According to LDA, TePBr (space group P3m1) (remark: without LO-TO splitting) has a highest phonon wavenumber at q = 0 (without LO–TO splitting) of 338 1/cm.
At the HSE06 level, Ti2RuZn (space group P4/mmm) (-2% uniaxial strain along [001]) (remark: without LO-TO splitting) shows a highest phonon wavenumber at q = 0 (without LO–TO splitting) of 325 1/cm.
At the HSE06 level, AuIrHf4 (space group P4/mmm) (uniaxially strained by +3% along [001], zero transverse strain) (remark: without LO-TO splitting) shows a highest phonon wavenumber at q = 0 (without LO–TO splitting) of 178 1/cm.
According to r²SCAN, ordered In0.75Al0.25P0.75Sb0.25 (space group Pmm2) (under biaxial strain of +3% in the (100) plane) (remark: without LO-TO splitting) has a highest phonon wavenumber at q = 0 (without LO–TO splitting) of 353 1/cm.